First-principles data

* non-crystalline In–Ga–Zn oxide with [In]:[Ga]:[Zn] = 1:1:2, Zn atom (neighbours O at 1.90, 1.92 and 2.05 Å; nearest metal Zn at 2.88 Å; 2.09 Å from the defect) at an O vacancy with one H 4.0 Å away (charge 0; as H on metal; the missing O was bonded to 2 In and 2 Zn; the metals nearest to the vacant site are Ga at 1.8 Å, In at 2.0 Å, Zn at 2.1 Å, Zn at 2.8 Å and Zn at 3.3 Å): HSE06 on r2SCAN geometries (remark: a learned potential made the glass; this form is never the stable one in HSE06) s-like net spin within the atom's PAW radius 0.008 electrons, p contribution to the atom's net spin in its projector augmented-wave (PAW) sphere 0.022 electrons, d spin density integrated over the atom's PAW sphere 0.015 electrons
* non-crystalline In–Ga–Zn oxide with [In]:[Ga]:[Zn] = 1:2:1, O atom (neighbours Ga at 1.93 Å (which has 4 O), Ga at 1.97 Å (4 O), In at 2.34 Å (5 O), In at 2.36 Å (6 O); 3.12 Å from the defect) at an O vacancy holding one H (charge 0; as H on metal; the missing O was bonded to 1 In, 1 Ga and 1 Zn; nearest metals Zn at 1.7 Å, Ga at 2.0 Å, In at 2.6 Å, Ga at 3.1 Å and Ga at 3.3 Å): HSE06 on r2SCAN geometries (remark: a learned potential made the glass; it may ionize in a larger cell; this form is never the stable one in HSE06) s-like net spin within the atom's PAW radius 0.006 electrons, p contribution to the atom's net spin in its projector augmented-wave (PAW) sphere 0.038 electrons
* amorphous InGaZnO4 with a low mass density of 5.53 g cm⁻³, Ga atom (neighbours O at 1.81, 1.82, 1.85 and 1.86 Å; nearest metal Ga at 3.08 Å; 3.98 Å from the defect) at an O vacancy holding one H (charge 0; as H on metal; the missing O was bonded to 1 Ga and 2 Zn; nearest metals Zn at 1.6 Å, Zn at 1.8 Å, Ga at 2.2 Å, Zn at 3.3 Å and Ga at 3.3 Å): r²SCAN (remark: a learned potential made the glass; this form is never the stable one in HSE06) s-like net spin within the atom's PAW radius 0.005 electrons, p contribution to the atom's net spin in its projector augmented-wave (PAW) sphere 0.004 electrons, d spin density integrated over the atom's PAW sphere 0.001 electrons
* non-crystalline Ga-Zn oxide of metal composition Ga:Zn = 2:1, O atom (neighbours Ga at 1.86 Å (which has 3 O), Zn at 1.92 Å (4 O), Ga at 1.94 Å (5 O); 4.65 Å from the defect) at an O vacancy holding one H (charge 0; as H on metal; the missing O was bonded to 3 Ga; nearest metals Ga at 2.2 Å, Ga at 2.3 Å, Ga at 2.4 Å, Ga at 2.7 Å and Zn at 3.0 Å): HSE06 on r2SCAN geometries (remark: a learned potential made the glass; this form is never the stable one in HSE06) s-like net spin within the atom's PAW radius 0.009 electrons, p contribution to the atom's net spin in its projector augmented-wave (PAW) sphere 0.089 electrons
* non-crystalline In–Ga–Zn oxide with [In]:[Ga]:[Zn] = 1:1:4, In atom (neighbours O at 2.10, 2.11, 2.12, 2.18 and 2.19 Å; nearest metal Zn at 3.03 Å; 5.19 Å from the defect) at an O vacancy with one H 2.5 Å away (charge 0; as H on metal; the missing O was bonded to 1 In, 1 Ga and 2 Zn; the metals nearest to the vacant site are Ga at 1.8 Å, Zn at 2.1 Å, In at 2.4 Å, Zn at 2.5 Å and Ga at 3.3 Å): HSE06 on r2SCAN geometries (remark: a learned potential made the glass; this form is never the stable one in HSE06) s-like net spin within the atom's PAW radius 0.001 electrons, p contribution to the atom's net spin in its projector augmented-wave (PAW) sphere 0.001 electrons, d spin density integrated over the atom's PAW sphere 0.000 electrons
* non-crystalline In–Ga–Zn oxide with [In]:[Ga]:[Zn] = 5:1:6, O atom (neighbours Ga at 1.87 Å (which has 3 O), Zn at 1.92 Å (4 O), Zn at 2.04 Å (5 O), In at 2.43 Å (6 O); 2.78 Å from the defect) at an O vacancy holding one H (charge 0; as H on metal; the missing O was bonded to 1 In, 1 Ga and 1 Zn; nearest metals Zn at 1.7 Å, Ga at 1.8 Å, In at 2.3 Å, Zn at 3.4 Å and Zn at 3.5 Å): r²SCAN (remark: a learned potential made the glass; it may ionize in a larger cell; this form is never the stable one in HSE06) s-like net spin within the atom's PAW radius 0.004 electrons, p contribution to the atom's net spin in its projector augmented-wave (PAW) sphere 0.053 electrons
* non-crystalline In-Ga oxide of metal composition In:Ga = 1:2, Ga atom (neighbours O at 1.85, 1.85, 1.87 and 1.90 Å; nearest metal In at 2.97 Å; 3.08 Å from the defect) at an O vacancy holding one H (charge 0; as H on metal; the missing O was bonded to 3 Ga; nearest metals Ga at 1.6 Å, Ga at 2.2 Å, Ga at 2.6 Å, Ga at 2.8 Å and Ga at 3.1 Å): HSE06 on r2SCAN geometries (remark: a learned potential made the glass; this form is never the stable one in HSE06) s-like net spin within the atom's PAW radius 0.001 electrons, p contribution to the atom's net spin in its projector augmented-wave (PAW) sphere 0.001 electrons, d spin density integrated over the atom's PAW sphere 0.000 electrons
* non-crystalline Ga-Zn oxide of metal composition Ga:Zn = 1:1, O atom (neighbours Ga at 1.89 Å (which has 3 O), Zn at 1.92 Å (4 O), Zn at 2.05 Å (4 O), Ga at 2.29 Å (5 O); 2.84 Å from the defect) at an O vacancy holding one H (charge 0; as H on metal; the missing O was bonded to 3 Ga; nearest metals Ga at 1.9 Å, Ga at 2.0 Å, Ga at 2.4 Å, Zn at 2.9 Å and Zn at 3.4 Å): r²SCAN (remark: a learned potential made the glass; it may ionize in a larger cell; this form is never the stable one in HSE06) s-like net spin within the atom's PAW radius 0.005 electrons, p contribution to the atom's net spin in its projector augmented-wave (PAW) sphere 0.033 electrons
* non-crystalline In-Ga oxide of metal composition In:Ga = 1:5, Ga atom (neighbours O at 1.78, 1.79 and 1.87 Å; nearest metal Ga at 2.73 Å; 1.78 Å from the defect) at an O vacancy with one H 3.9 Å away (charge 0; as H on metal; the missing O was bonded to 1 In and 2 Ga; the metals nearest to the vacant site are Ga at 1.8 Å, In at 1.8 Å, Ga at 2.3 Å, In at 3.3 Å and Ga at 3.5 Å): LAK on r2SCAN geometries (remark: a learned potential made the glass; this form is never the stable one in HSE06) s-like net spin within the atom's PAW radius 0.022 electrons, p contribution to the atom's net spin in its projector augmented-wave (PAW) sphere 0.049 electrons, d spin density integrated over the atom's PAW sphere 0.017 electrons